Computed values

compound & space group & system & theory & average volume per atom [Å³ per atom] \\
\hline
AlNi$_{2}$Pt$_{3}$ & Cmmm, #65 & - & PBEsol & 13.2 \\
In$_{2}$Cu$_{2}$Ni$_{2}$TiHf & P-4m2, #115 & P-4m2 configuration, 33% heteroatomic pairs & MACE-MPA-0 (machine-learned potential) & 15.9 \\